Crystal; Case; Theory; Remark; Maximum harmonic wavenumber ν̃_max of the defect atoms, host held fixed [1/cm]; net charge on that F (Bader partitioning) [e]
F_i in amorphous InGaZnO₄; net charge -1, twofold-coordinated fluoride, Ga–F = 1.90 Å, Zn–F = 2.07 Å; r2SCAN; a learned potential made the glass; 417; -0.79